First-principles data

r²SCAN run on MgGe3P2 [I-4m2], (114) surface plane (remark: perhaps lowered by a distortion) finished: surface formation energy = 0.8 J m-2
PBEsol run on Cu4MgLi7Ge4 [P-43m], (211) surface plane finished: surface formation energy = 1.1 J m-2
r2SCAN+rVV10 run on Be4ZnTe5 [R3m], (11-23) surface plane finished: surface formation energy = 0.6 J m-2
r²SCAN run on TmNb3O6 [P6322], (0001) surface finished: surface formation energy = 1.8 J m-2
r²SCAN run on CsVN2 [C2/c], (110) surface finished: surface formation energy = 0.2 J m-2
r²SCAN run on LaSr2GeN [Pnma], (001) surface plane finished: surface formation energy = 0.7 J m-2
r2SCAN+rVV10 run on SnAg3Ge3SiP6 [Fmm2], (100) surface plane (remark: may be polar) finished: surface formation energy = 1.0 J m-2
r2SCAN+rVV10 run on Cs4Te2Se3S [Pm], (021) surface plane finished: surface formation energy = 0.3 J m-2